DFT (LDA) run on PbSi4C5 [I-4] (remark: doubtful: it includes the strain energy of another functional's geometry) finished: heat of formation = 0.1 eV/atom
DFT (LDA) run on ordered Al0.5In0.5GaO3 [Cm, No. 8] (remark: doubtful: it includes the strain energy of another functional's geometry) finished: heat of formation = -2.3 eV/atom
DFT (PBEsol) run on BaPt2Au3 [Cmmm, No. 65] finished: heat of formation = -0.5 eV/atom
DFT (PBEsol) run on TaCuSn [P6_3/mmc, No. 194] finished: heat of formation = 0.1 eV/atom
MACE-MPA-0 (machine-learned potential) run on In5GaSb5As [P3m1, No. 156] finished: heat of formation = -0.1 eV/atom
PET-OMAD-S (machine-learned potential) run on ZnInAlSe3Te [P1] finished: heat of formation = -0.6 eV/atom
DFT (PBEsol) run on LuSc3N4 [P4/mmm, No. 123] finished: heat of formation = -2.0 eV/atom
DFT (PBEsol) run on aluminum monoxycarbide (Al2CO) [P-4m2, No. 115] finished: heat of formation = -1.3 eV/atom
r2SCAN+D3(BJ) run on CsPbBiCl6 [P312] (remark: doubtful: it includes the strain energy of another functional's geometry) finished: heat of formation = -1.5 eV/atom
DFT (r2SCAN) run on Al4TiO8 [C2/m, No. 12] finished: heat of formation = -3.3 eV/atom
optB88-vdW run on Ti6Mn4FeRu [I4/mmm, No. 139] (remark: doubtful: it includes the strain energy of another functional's geometry) finished: heat of formation = -0.4 eV/atom
DFT (PBEsol) run on CaPtSn [P4/nmm, No. 129] finished: heat of formation = -0.8 eV/atom
DFT (r2SCAN) run on IrRuCu2Al4 [Cmm2, No. 35] finished: heat of formation = -0.6 eV/atom
PET-OMAD-S (machine-learned potential) run on Ta2VN3 [Cm] finished: heat of formation = -1.3 eV/atom
rVV10 run on ordered ZrS0.5Te0.25Se1.25 [P1, No. 1] (remark: doubtful: it relaxed to a cell whose proportions differ from the given one's by over 8%) finished: heat of formation = -1.3 eV/atom
hybrid DFT (HSE06) run on Cs2AuI [Fm-3m, No. 225] finished: heat of formation = -1.0 eV/atom